First-principles data

Q: What does HSEsol give for 2H-TaS2 (remark: doubtful: it includes the strain energy of another functional's geometry)?
A: The energy relative to the Fmm2 structure is -2.83 meV/atom.